Simulation summary

CaMnOS (Pnma); r²SCAN + SOC; Mn orbital magnetic moment (spin quantization axis along [1 0.23 0]): 0.004 Bohr magnetons; Mn orbital magnetic moment (spin quantization axis along [−0.10 1 0]): 0.002 Bohr magnetons
Fe4Ir (I4/m); r²SCAN + SOC; m_orb(Fe) for M ∥ c: 0.082 Bohr magnetons; m_orb(Ir) for M ∥ c: 0.071 Bohr magnetons; iron orbital moment m_orb for S ∥ a: 0.074 Bohr magnetons; iridium orbital moment m_orb for S ∥ a: 0.071 Bohr magnetons
MnScAlS4 (Imma); r²SCAN + SOC; Mn orbital moment for magnetization along the b axis: 0.005 Bohr magnetons; m_orb(Mn) for M ∥ c: 0.005 Bohr magnetons
Sc6CrTe2 (P-62m); r²SCAN + SOC; m_orb(Cr) for M ∥ c: -0.013 Bohr magnetons; chromium orbital moment m_orb for S ∥ a: -0.013 Bohr magnetons
Y2CoAl3 (R-3m); r²SCAN + SOC; Y orbital magnetic moment (spin quantization axis along [0.50 1 0.66]): -0.004 Bohr magnetons; Co orbital magnetic moment (spin quantization axis along [0.50 1 0.66]): 0.077 Bohr magnetons; yttrium orbital moment m_orb for S ∥ a: 0.001 Bohr magnetons
Co6Ni5Rh (Cmmm); r²SCAN + SOC; m_orb(Rh) for M ∥ c: 0.054 Bohr magnetons; rhodium orbital moment m_orb for S ∥ a: 0.054 Bohr magnetons
ordered VTe0.5Se1.5 (Pm); r²SCAN + SOC; Te orbital magnetic moment (spin quantization axis along [0.14 0 1]): 0.004 Bohr magnetons; Te orbital moment for magnetization along the b axis: 0.011 Bohr magnetons
Sc2MnSi (Amm2); r²SCAN + SOC; Mn orbital moment for magnetization along the b axis: 0.012 Bohr magnetons; manganese orbital moment m_orb for S ∥ a: 0.013 Bohr magnetons
Cr2FeB2 (Cmmm); r²SCAN + SOC; Fe orbital magnetic moment (spin quantization axis along [1 −0.04 0]): 0.046 Bohr magnetons; m_orb(Fe) for M ∥ c: 0.043 Bohr magnetons
WFePd4 (P4/mmm); r²SCAN + SOC; m_orb(Fe) for M ∥ c: 0.058 Bohr magnetons; iron orbital moment m_orb for S ∥ a: 0.042 Bohr magnetons
Zr2Fe3Sn (P63/mmc); r²SCAN + SOC; m_orb(Zr) for M ∥ c: -0.023 Bohr magnetons; m_orb(Fe) for M ∥ c: 0.055 Bohr magnetons; zirconium orbital moment m_orb for S ∥ a: -0.032 Bohr magnetons; iron orbital moment m_orb for S ∥ a: 0.066 Bohr magnetons
LaFe5Al7 (Imm2); r²SCAN + SOC; m_orb(La) for M ∥ c: -0.006 Bohr magnetons; lanthanum orbital moment m_orb for S ∥ a: -0.014 Bohr magnetons